First-principles data

When the 10 O atoms (those within 4 Å of the defect) at an O vacancy (charge 0; the missing O was bonded to 2 In, 1 Ga and 1 Zn; nearest metals Ga at 1.6 Å, Zn at 1.7 Å, In at 2.5 Å, In at 3.2 Å and Ga at 3.8 Å) in amorphous InGaZnO4 of low density (5.24 g/cm³) is calculated with DFT-r2SCAN (remark: not checked against measurements; a learned potential made the glass), the average initial-state O 1s core-level binding energy shift relative to the same atoms in the defect-free structure is -0.16 eV.